Simulation summary

Calculations on polar Pca2₁ HfO₂ with cation-site fractions of 3.12% Al and 3.12% Nb (cell and ions relaxed to zero stress, single Hf₃₀AlNbO₆₄ SQS cell) with DFT (r2SCAN) (remark: not checked against measurements) yield a tr(ε∞)/3 of 4.73.
Calculations on the reaction HN(CH3)2* → N(CH3)2* + H* on Si-terminated tetragonal MoSi2(112) precovered with 2.4 N(CH3)2 per nm² (cell cross-section 1.24 nm^2) with RPBE//rev-vdW-DF2 (remark: any barrier to entering the layer is left out) yield an energy of the activated complex relative to the reactant in the gas phase of 0.87 eV.
Calculations on the reaction SiH2I2* → SiH2I* + I* on Si-terminated NbSi2(10-12) with harmonic transition-state theory on RPBE//rev-vdW-DF2 (remark: a bond is so stretched that an adsorbate may be little more than its pieces; it probably has a faster way to split) yield a log10 of the backward rate constant in site⁻¹ s⁻¹ at 300 °C and unit coverages of 5.1.
With HSE06-D3(BJ)//r2SCAN+rVV10, we obtain for the reaction SiH4(g) + H* → SiH3* + H2(g) (exchange with a surface group; the molecule's Si atom gives one of its own H atoms to the leaving group, and takes the surface's) at a surface Si atom that is rebonded to a step on H-covered Si(001)-2×1 with rebonded SB steps (4.73 nm² cell) (remark: not checked against measurements) a ΔE_ads before reaction (negative if bound) of -0.28 eV, a reaction energy with both reactants and products at infinite separation of -0.27 eV, a reaction energy from separated reactants to adsorbed products, before desorption of -0.34 eV and a desorption energy of the gaseous product of 0.07 eV.
Calculations on a Zn atom (bonded to 4 O; to 5 O without the defect; 3.00 Å from the defect) at interstitial H (charge -1; as H on metal; nearest metals Zn at 1.6 Å, In at 1.8 Å, Zn at 3.0 Å, Ga at 3.2 Å and In at 3.3 Å) in amorphous InGaZnO₄ quenched at 270 K/ps with DFT (r2SCAN) (remark: not checked against measurements; a learned potential made the glass; usually not the lowest form at this charge; includes a lasting rearrangement of the glass; without the cell's charged background, about 0.2 eV higher per unit of positive charge; with the core hole its sign may differ) yield a ΔEB(Zn 1s, initial state) with respect to the pristine-film Zn average of 0.36 eV and an initial-state ΔBE(Zn 1s) vs. the same atom without the defect of 0.24 eV.
Calculations on a single Se interstitial in the interior of a freestanding, 2% biaxially compressed 2H-WSe₂ monolayer with dielectric-dependent range-separated hybrid r2SCAN yield a most stable charge state for EF at midgap of 0.00 e, a largest stable q (signed) of 2 e and a most negative thermodynamically stable charge of -1 e.
With optB88-vdW//r2SCAN+rVV10, we obtain for the reaction N-H* + SiH3Cl → N-SiH3* + HCl on a-Si₂N₂O with mixed termination (1.7 NH₂ + 3.4 OH + 3.4 NH per nm²) (simulation cell cross-section 1.18 nm²) (remark: not checked against measurements; its edge-sharing tetrahedra may be unusually reactive; one patch of a glass that a learned potential made; the adsorbed by-product has given its proton to another atom; the slab has a lower form) an energy of the adsorbed products relative to the separated reactants of -0.60 eV and a desorption energy of the gaseous by-product of 0.94 eV.
Calculations on polar Pca2₁ ZrO₂ with cation-site fractions of 3.12% Mg and 3.12% Mo (cell and ions relaxed to zero stress, single Zr₃₀MgMoO₆₄ SQS cell) with hybrid DFT (HSE06) (remark: not checked against measurements) yield a tr(ε∞)/3 of 4.68.
With DD-RSH-CAM, we obtain for Cu_In in In₃AlAs₄ in P4̄3m, No. 215 (ordered alloy) (remark: a charge may not be stable; a further charge may be stable; this method missed its lab check) a minimum stable charge q_min of -2 e.
Calculations on gaseous RuOCl (name: chlorooxoruthenium) with PBE0-D3(BJ)//ωB97X-D3(BJ) (remark: not checked against measurements; a ground state's spin is unsure) yield an adiabatic ionization energy (AIE) of 9.22 eV, an EA_vert of 1.94 eV and an EA (adiabatic) of 2.44 eV.
With ωB97X-D3(BJ), we obtain for gaseous RuCp(SiH3)(CO)2 (name: dicarbonyl(cyclopentadienyl)(silyl)ruthenium) a shortest center-to-ligand Ru-C distance of 1.868 angstrom, a longest center-to-ligand Ru–C distance of 2.263 angstrom, a Ru–Si distance of 2.359 angstrom, a C–Ru–C valence angle of 91 °, an angle between the Ru–C bond and the Ru–Cp centroid vector of 131 ° and an angle between the Ru–C and Ru–Si bonds of 85 °.
With DFT (r2SCAN), we obtain for Cr_Hf in HfZrO₄ (HZO) in P2₁, No. 4 (ordered alloy) a N_unpaired (q = +2) of 0.0, a N_unpaired (q = +1) of 1, a N_unpaired (q = 0) of 2, a N_unpaired (q = -1) of 3, a N_unpaired (q = -2) of 4 and a local magnetic moment on the Cr atom in charge state +1, within its PAW sphere of 1.13 Bohr magnetons.
Calculations on an extra Mo atom in borosilicate glass with four B to 15 Si (charge +1, mean over cells) with DFT (r2SCAN) (remark: not checked against measurements; the glass is a bond-switching model) yield an activation barrier for moving 10 Å from the ground-state site of 0.63 eV.
With RPBE ΔSCF on r2SCAN+rVV10 geometries, we obtain for a surface Ru atom (bonded to 4 H and 9 Ru; 0.1 Å above the adsorbate-free surface's top heavy atom) beside adsorbed atomic Br on Ru(0001), with a full layer of H in fcc hollows (coverage 0.99 per nm²) (remark: a bond of the surface opens) a Ru 3d5/2 binding energy (referenced to the Fermi level, calibrated to one measured line) of 279.97 eV and a Ru 3d5/2 chemical shift referenced to the substrate's own Ru 3d5/2 line of -0.03 eV.
With r2SCAN+rVV10 with PBEsol's Born charges and ε∞, we obtain for rutile TiO2 with 2 Y for Ti and 1 O vacancy in 8 formula units (lowest arrangement found, (110) film clamped to the lattice of RuO2, space group Cm, the ideal rutile cell's axes a ≤ b, single domain at 0 K and fixed strain) (remark: this method missed its lab check; the rutile cell is partly reconstructed; for one orientation of the dopants; the cell is polar, so this may be a frozen ferroelectric's response; undoped rutile TiO2 comes out much too soft) an orientationally averaged static dielectric constant of 34.0, a static dielectric constant perpendicular to the film of 13.6, an εa(0) of 23.2, a static permittivity in the b direction of 30.3 and a static dielectric constant along c of 48.6.
Calculations on gaseous pyrazole with CCSD(T)//ωB97X-D3(BJ) yield a vertical ionization energy of 9.57 eV and an adiabatic ionization energy (AIE) of 9.23 eV.
Calculations on acetylacetone (enol) adsorbed on hydroxylated hexagonal La2O3(0001), with 10.0 OH per nm² (0.83 intact molecules per nm²) with r2SCAN+rVV10 (remark: one of several forms of this termination; the surface is metastable, as it has a lower form; at best metastable, as a reacted form is lower in r2SCAN+rVV10; a bond of the surface opens) yield a net QTAIM charge of the adsorbate of -0.31 e and an adsorption-induced vacuum level shift of 0.35 eV.
Calculations on Mg in place of one W atom 1.5 Å below the W(100) surface with rev-vdW-DF2 (remark: this method missed its lab check on pure metals) yield a formation energy of substitutional Mg on the W site (referenced to the elemental solids) of 1.44 eV and an E_seg (vs. equivalent site 4.6 Å deep, negative when this site is preferred) of -0.21 eV.
With RPBE//rev-vdW-DF2, we obtain for bond cleavage in TiBr₄* giving TiBr₃* + Br* on Si-terminated C54-TiSi₂(111) after preadsorption of 10.3 Cl atoms nm⁻² (cell cross-section 1.36 nm^2) (remark: the layer has a lower arrangement that the search missed; the saddle has no imaginary mode on a rigid slab; the surface itself rearranges; counts from the reactant's rearranged layer; the top may be too high, as its layer is in a higher form than the reactant's; may include a further rebuilding of the surface) an energy of the activated complex relative to the reactant in the gas phase of 2.07 eV.
With PBEsol ΔSCF on r2SCAN+rVV10 geometries, we obtain for a surface Zr atom (bonded to 6 O; 1.4 Å below the adsorbate-free surface's top heavy atom) beside the adsorbed product of the step OH* + MeSO3H → O3SMe* + H2O on hydroxylated monoclinic ZrO2(-111), with 4.5 bridging OH per nm² (coverage 0.75 per nm²) (remark: its lab check passed, but had no case like this; its calibration, in a metal, may not carry over; the product may have lower forms; less sure for a transition metal in a compound) a BE(Zr 3d5/2) relative to E_vac of the surface prior to adsorption (single-line experimental calibration) of 186.15 eV.
With hybrid DFT (HSE06), we obtain for an N atom (bonded to 3 Si at 1.67 to 1.74 Å; 4.0 Å into the amorphous Si3N4 from the interface) in a stack of Si3N4 on Si(111) (remark: one small model of the interface) a nitrogen partial atomic charge (IAO scheme, ground state) of -1.14 e.
With PBEsol on HSE06 geometries, we obtain for an O dangling bond (backed by one Si) (charge -1; 5.8 Å into the amorphous SiO2 from the interface; nearest its centre are O at 0.0 Å, Si at 1.6 Å and Si at 1.8 Å) in a stack of SiO2 on Si(110) (remark: atoms' shifts narrowly missed their lab check; one small model of the interface; atoms move off their sites) an initial-state contribution to the defect-induced O 1s binding-energy shift of an atom 2.6 Å from the defect's center of -0.87 eV, an initial-state contribution to the defect-induced O 1s binding-energy shift of an atom 2.7 Å from the defect's center of -0.85 eV, an initial-state contribution to the defect-induced O 1s binding-energy shift of an atom 2.8 Å from the defect's center of -0.51 eV, a defect-induced ΔEB(Si 2p) (initial state, one atom 3.6 Å from the defect center, lower of 2 distinct values there) of -0.96 eV, a defect-induced ΔEB(Si 2p) (initial state, one atom 3.6 Å from the defect center, higher of 2 distinct values there) of -0.76 eV and an initial-state contribution to the defect-induced O 1s binding-energy shift of an atom 3.6 Å from the defect's center of -2.06 eV.
Calculations on an ordered monolayer of the amine C18H39N (R-NH2 → RNH2*, R = octadecyl) on pristine (0001) face of the α polymorph of Al₂O₃ (surface density 3.41 molecules per nm², 2 in each cell) with BEEF-vdW on rev-vdW-DF2 geometries (remark: not checked against measurements) yield a reaction energy per molecule relative to the uncoated surface and gas-phase molecules (negative = favorable) of -2.67 eV.
With optB86b-vdW, we obtain for a WSSe/MoSe₂ heterobilayer with AbA CaC stacking (WSSe on top, S-W-Se from bottom to top) (anion positions in capital letters, lowest plane first, strained to remove the lattice mismatch) (remark: not checked against measurements; sensitive to the choice of valence shells) a ΔE relative to AbA BcB stacking of 5.71 meV per unit cell and an interlayer separation measured between the facing planes of atoms of 3.125 angstrom.